Crystal & Symmetry & Case & Functional & Average surface energy of the two slab faces [J m-2] & Average of the principal surface stresses (mean of both faces, tension positive) [N/m] \\
\hline
B$_{3}$Ru$_{7}$ & P6$_{3}$mc & (0001) face, 4 Ru termination above 3 Ru and, on the other side, 3 B termination above 3 Ru & DFT (r2SCAN) & 2.72 & 0.7 \\
Ti8C4O3 & C2/m & (010) surface, ending in Ti4C2O over Ti4C2O2 and, on the other side, ending in Ti4C2O2 over Ti4C2O & DFT (r2SCAN) & 1.69 & 3.5 \\